DFT results

HSE06 run on AgTe3 [Im-3m], r2SCAN structure (remark: without dispersion, so weakly bound layers or chains may lie too far apart; the lattice has imaginary phonons at 295 K in one or more functionals) finished: ρ₀λ product (constant mean free path approximation) = 13.0 ×10⁻¹⁶ Ω m²
r2SCAN + SOC run on Pd3Be [Cmcm], r2SCAN structure, axes a < c < b finished: (ρ₀λ)_a, constant mean free path = 9.49 ×10⁻¹⁶ Ω m², (ρ₀λ)_b, constant mean free path = 12.9 ×10⁻¹⁶ Ω m², c-axis ρ₀λ figure of merit in the constant-mean-free-path approximation = 15.2 ×10⁻¹⁶ Ω m², ρ·λ (constant-MFP model, with ρ taken as 3/Tr σ) = 12.1 ×10⁻¹⁶ Ω m²
r²SCAN run on La2Au [Pnma], r2SCAN structure, axes b < a < c finished: (ρ₀λ)_a, constant mean free path = 18.1 ×10⁻¹⁶ Ω m², (ρ₀λ)_b, constant mean free path = 16.2 ×10⁻¹⁶ Ω m², c-axis ρ₀λ figure of merit in the constant-mean-free-path approximation = 36.4 ×10⁻¹⁶ Ω m², ρ·λ (constant-MFP model, with ρ taken as 3/Tr σ) = 20.8 ×10⁻¹⁶ Ω m²
r²SCAN run on YCo2B2 [I4/mmm], r2SCAN structure finished: (ρ₀λ)_a, constant mean free path = 18.2 ×10⁻¹⁶ Ω m², c-axis ρ₀λ figure of merit in the constant-mean-free-path approximation = 10.1 ×10⁻¹⁶ Ω m², ρ·λ (constant-MFP model, with ρ taken as 3/Tr σ) = 14.4 ×10⁻¹⁶ Ω m²
LAK run on LaNi2In [Pmma], r2SCAN structure, axes b < a < c finished: (ρ₀λ)_a, constant mean free path = 16.4 ×10⁻¹⁶ Ω m², (ρ₀λ)_b, constant mean free path = 15.3 ×10⁻¹⁶ Ω m², c-axis ρ₀λ figure of merit in the constant-mean-free-path approximation = 21.2 ×10⁻¹⁶ Ω m², ρ·λ (constant-MFP model, with ρ taken as 3/Tr σ) = 17.3 ×10⁻¹⁶ Ω m²
TASK run on rock-salt TaC [Fm-3m] (remark: not checked against measurements) finished: ρ₀λ product (constant mean free path approximation) = 6.98 ×10⁻¹⁶ Ω m²
r²SCAN run on antifluorite Ir2P (remark: not checked against measurements; the lattice has imaginary phonons at 295 K in one or more functionals) finished: ρ₀λ product (constant mean free path approximation) = 9.18 ×10⁻¹⁶ Ω m²
TASK run on rock-salt SnP (remark: not checked against measurements) finished: ρ₀λ product (constant mean free path approximation) = 9.33 ×10⁻¹⁶ Ω m²
r2SCAN + SOC run on InBi [P4/nmm], r2SCAN structure (remark: without dispersion, so weakly bound layers or chains may lie too far apart) finished: (ρ₀λ)_a, constant mean free path = 91.6 ×10⁻¹⁶ Ω m², c-axis ρ₀λ figure of merit in the constant-mean-free-path approximation = 165 ×10⁻¹⁶ Ω m², ρ·λ (constant-MFP model, with ρ taken as 3/Tr σ) = 108 ×10⁻¹⁶ Ω m²
PBEsol run on B2 RuGa [Pm-3m], r2SCAN structure finished: ρ₀λ product (constant mean free path approximation) = 5.72 ×10⁻¹⁶ Ω m²
r2SCAN + SOC run on SnLa [Cmcm, orthorhombic], r2SCAN structure, axes c < a < b finished: (ρ₀λ)_a, constant mean free path = 84.1 ×10⁻¹⁶ Ω m², (ρ₀λ)_b, constant mean free path = 37.9 ×10⁻¹⁶ Ω m², c-axis ρ₀λ figure of merit in the constant-mean-free-path approximation = 11.2 ×10⁻¹⁶ Ω m², ρ·λ (constant-MFP model, with ρ taken as 3/Tr σ) = 23.5 ×10⁻¹⁶ Ω m²
HSE06 run on La5Ni6In11 [Cmmm], r2SCAN structure, axes c < a < b finished: (ρ₀λ)_a, constant mean free path = 82.9 ×10⁻¹⁶ Ω m², (ρ₀λ)_b, constant mean free path = 97.9 ×10⁻¹⁶ Ω m², c-axis ρ₀λ figure of merit in the constant-mean-free-path approximation = 23.2 ×10⁻¹⁶ Ω m², ρ·λ (constant-MFP model, with ρ taken as 3/Tr σ) = 45.9 ×10⁻¹⁶ Ω m²
HSE06 run on theta-CuGa2 [P4/mmm] (remark: not checked against measurements) finished: (ρ₀λ)_a, constant mean free path = 8.95 ×10⁻¹⁶ Ω m², c-axis ρ₀λ figure of merit in the constant-mean-free-path approximation = 13.4 ×10⁻¹⁶ Ω m², product of bulk resistivity and electron mean free path, averaged over current directions, with constant mean free path = 10.1 ×10⁻¹⁶ Ω m²
LAK run on Pt3Nb5O [P63/mcm, hexagonal], r2SCAN structure finished: (ρ₀λ)_a, constant mean free path = 24.7 ×10⁻¹⁶ Ω m², c-axis ρ₀λ figure of merit in the constant-mean-free-path approximation = 12.5 ×10⁻¹⁶ Ω m², ρ·λ (constant-MFP model, with ρ taken as 3/Tr σ) = 18.7 ×10⁻¹⁶ Ω m²
r2SCAN + SOC run on Ag2Ba [P6/mmm, hexagonal], r2SCAN structure finished: (ρ₀λ)_a, constant mean free path = 19.7 ×10⁻¹⁶ Ω m², c-axis ρ₀λ figure of merit in the constant-mean-free-path approximation = 33.1 ×10⁻¹⁶ Ω m², ρ·λ (constant-MFP model, with ρ taken as 3/Tr σ) = 22.8 ×10⁻¹⁶ Ω m²
r2SCAN + SOC run on RuLaGe3 [I4mm, tetragonal], r2SCAN structure finished: (ρ₀λ)_a, constant mean free path = 23.8 ×10⁻¹⁶ Ω m², c-axis ρ₀λ figure of merit in the constant-mean-free-path approximation = 12.7 ×10⁻¹⁶ Ω m², ρ·λ (constant-MFP model, with ρ taken as 3/Tr σ) = 18.5 ×10⁻¹⁶ Ω m²
LAK run on Li2AgSn [F-43m] (remark: not checked against measurements) finished: ρ₀λ product (constant mean free path approximation) = 12.2 ×10⁻¹⁶ Ω m²
PBEsol run on L12 Zn3Nb (remark: not checked against measurements) finished: ρ₀λ product (constant mean free path approximation) = 14.7 ×10⁻¹⁶ Ω m²
PBEsol run on Ga8CoLu2 [P4/mmm, tetragonal], r2SCAN structure finished: (ρ₀λ)_a, constant mean free path = 10.7 ×10⁻¹⁶ Ω m², c-axis ρ₀λ figure of merit in the constant-mean-free-path approximation = 27.5 ×10⁻¹⁶ Ω m², ρ·λ (constant-MFP model, with ρ taken as 3/Tr σ) = 13.4 ×10⁻¹⁶ Ω m²
PBEsol run on BaGe [Cmcm], r2SCAN structure, axes c < a < b finished: (ρ₀λ)_a, constant mean free path = 56.3 ×10⁻¹⁶ Ω m², (ρ₀λ)_b, constant mean free path = 133 ×10⁻¹⁶ Ω m², c-axis ρ₀λ figure of merit in the constant-mean-free-path approximation = 32.2 ×10⁻¹⁶ Ω m², ρ·λ (constant-MFP model, with ρ taken as 3/Tr σ) = 53.2 ×10⁻¹⁶ Ω m²
PBEsol run on SnIrZr [P-62m, hexagonal], r2SCAN structure finished: (ρ₀λ)_a, constant mean free path = 359 ×10⁻¹⁶ Ω m², c-axis ρ₀λ figure of merit in the constant-mean-free-path approximation = 14.3 ×10⁻¹⁶ Ω m², ρ·λ (constant-MFP model, with ρ taken as 3/Tr σ) = 39.8 ×10⁻¹⁶ Ω m²
HSE06 run on epsilon-Sn2Au, r2SCAN structure, axes a < b < c finished: (ρ₀λ)_a, constant mean free path = 23.3 ×10⁻¹⁶ Ω m², (ρ₀λ)_b, constant mean free path = 24.3 ×10⁻¹⁶ Ω m², c-axis ρ₀λ figure of merit in the constant-mean-free-path approximation = 35.7 ×10⁻¹⁶ Ω m², ρ·λ (constant-MFP model, with ρ taken as 3/Tr σ) = 26.8 ×10⁻¹⁶ Ω m²
HSE06 run on Zn5Y [P6/mmm, hexagonal], r2SCAN structure finished: (ρ₀λ)_a, constant mean free path = 14.6 ×10⁻¹⁶ Ω m², c-axis ρ₀λ figure of merit in the constant-mean-free-path approximation = 13.2 ×10⁻¹⁶ Ω m², ρ·λ (constant-MFP model, with ρ taken as 3/Tr σ) = 14.1 ×10⁻¹⁶ Ω m²
r²SCAN run on HgPd5As [P4/mmm, tetragonal], r2SCAN structure finished: (ρ₀λ)_a, constant mean free path = 14.3 ×10⁻¹⁶ Ω m², c-axis ρ₀λ figure of merit in the constant-mean-free-path approximation = 12.6 ×10⁻¹⁶ Ω m², ρ·λ (constant-MFP model, with ρ taken as 3/Tr σ) = 13.7 ×10⁻¹⁶ Ω m²